Simulation summary

When the (010) surface of AgGa2Al3 (space group C2/m) (13.0 Å film) is calculated with LDA, the WF is 4.16 eV.
When the (100) Ni5Ge surface (space group Cmmm) (7.1 Å film) is calculated with v2-sregTM, the WF is 4.96 eV.
When the (110) Co2Ni2GeSi3 surface (space group Fmm2) (4.4 Å film) is calculated with HISS (remark: doubtful), the WF is 4.77 eV.
We ran LDA on the (100) SrHfPt surface (space group P4/nmm) (4.7 Å film) (remark: doubtful) and found that its WF is 1.57 eV.
When the (100) surface of La2Ir2Cu (space group Immm) (8.6 Å film) is calculated with PBEsol, the WF is 3.13 eV.
When the (110) surface of CaNiGa2 (space group Cmcm) (7.4 Å film) is calculated with r2SCAN+SOC, the WF is 4.02 eV.
When the (11-20) Sc3S2 surface (space group R-3m) (3.6 Å film) is calculated with PBEsol, the WF is 3.18 eV.
When the (010) TiW2NbO8 surface (space group Cmm2) (10.3 Å film) is calculated with HSE06, the WF is 3.95 eV.
When a neutral vacant antimony site (site 2 of 4) in a sheet of ordered Sb2Se1.5Te1.5 (20-atom cell) is calculated with r2SCAN (remark: doubtful), the WF is 4.62 eV.
We ran PBEsol on the (0001) surface of Ta2W (space group P-3m1) (8.5 Å film) and found that its WF is 3.90 eV.
When the (100) Mn2Pd6Ag surface (space group C2/m) (8.2 Å film) is calculated with HSE03 (remark: not the ground state), the WF is 4.30 eV.
When the (001) VNiGe surface (space group P2_1/m) (6.7 Å film) is calculated with LDA, the WF is 4.68 eV.